DFT results

Formula	Symmetry	Case	Method	Average DOS within approximately ±0.4 eV of the Fermi level [states/eV per atom]
Co3Si	P63/mmc	Ti substituting for Co, 1 in 18	HISS	0.297